Computed values

| compound | symmetry | case | functional | remark | result |
|---|---|---|---|---|---|
| D0a Ni3Mo | - | r2SCAN-optimized geometry with lattice parameters a < c < b | PBEsol + Boltzmann transport with a constant mean free path | the same calculation in r2SCAN missed its lab check; so anisotropic that a polycrystal's value can lie far from the mean | 1/(e·abs(mean RH)) at 295 K 8.25 ×10²² cm⁻³; carrier Hall mobility normalised to a mean free path of 1 nm at 295 K 0.736 cm2/V·s |
| reaction Ru(EtCp)(dmpd)* → Ru(cyclo[C(CHCH3)CHCHCHCH])(dmpd)* + H* on Ru(0001) precovered with 5.0 H per nm² | - | 1.59 nm² cell, dmpd: 2,4-dimethylpentadienyl | harmonic transition-state theory on optB88-vdW//rev-vdW-DF2 | the same calculation in rev-vdW-DF2 missed its lab check on clean surfaces' barriers; the search may have missed a lower arrangement of the layer; any barrier to entering the layer is left out; may be too fast, as any rise to the separated fragments isn't counted | decadic logarithm of the reactive sticking coefficient at 300 °C in the absence of blocking by the layer 0.0 |
| InGaZnO4 in a low-density amorphous state at 5.53 g/cm³ | - | O atom (bonded to 2 In, 1 Ga and 1 Zn at 1.90 to 2.40 Å), defect-free quenched configuration #1 | HSE06 on r2SCAN geometries | such values missed their lab check; a learned potential made the glass | electric quadrupole coupling constant C_Q of the O-17 nucleus 3.04 MHz |
| a-In–Ga–Zn–O with cation ratio In:Ga:Zn = 3:1:1 | - | Ga atom (neighbours O at 1.80, 1.84, 1.88 and 1.88 Å; nearest metal Zn at 2.83 Å; 2.07 Å from the defect) at an O vacancy (charge +2; the missing O was bonded to 3 In and 1 Ga; nearest metals Ga at 2.1 Å, In at 2.5 Å, In at 2.5 Å, In at 2.7 Å and In at 3.3 Å) | r²SCAN | not checked against measurements; a learned potential made the glass; without the cell's charged background, about 0.2 eV higher per unit of positive charge; with the core hole its sign may differ | initial-state chemical shift of the Ga 1s binding energy from its mean in the defect-free film 0.38 eV; initial-state Ga 1s core-level binding energy shift relative to the same atom in the defect-free structure 0.31 eV |
| gas-phase reaction Al(EtCp)(CH3)2 → AlH(CH3)2 + cyclo[C(CHCH3)CHCHCHCH] | - | - | optB88-vdW//PBE0-D3(BJ) | the same calculation in ωB97M-V missed its lab check | reaction enthalpy ΔrH at T = 298 K 151.0 kJ/mol |
| zinc-blende GaAs | F-43m | nitrogen at the arsenic position, with 1 × 10²⁰ cm⁻³ of charge-neutral defects | r2SCAN + T-matrix and Boltzmann transport | this method missed its lab check | relative reduction in κph (300 K) 26 %; extra thermal resistivity at T = 300 K 8.3 m K/kW |
| an isolated pair of neutral Na and Bi atoms | - | lowest electronic state found, positive if the Bi end is positive | scalar-relativistic r2SCAN | - | dipole at 1.2 Å internuclear separation -4.02 D; dipole at 1.3 Å internuclear separation -4.24 D; dipole at 1.4 Å internuclear separation -4.42 D; dipole at 1.5 Å internuclear separation -4.56 D; dipole at 1.6 Å internuclear separation -2.95 D; dipole at 1.8 Å internuclear separation -4.18 D |
| hydrogenated a-SiCN containing 21 atom % H (Si46N32C26H28 supercell) | - | reaction Si-H + HF → Si-F + H2 of one molecule with one Si-H bond, at one 1.49 Å bond picked as typical, with the attacked Si bonded to H at 1.49, N at 1.80, C at 1.88 and C at 1.96 Å, and the leaving H to 1 Si | rev-vdW-DF2 on r2SCAN+rVV10 geometries | barely checked against measurements; the glass is a bond-switching model; this glass's gap and easiest reactions may be those of defects; probably about 0.2 eV too low, to judge by coupled cluster on molecules | energy of the transition state with respect to the separated reactants (free molecule and glass) 1.04 eV; activation energy Ea from the lowest-energy pre-reaction state at the bond 1.53 eV |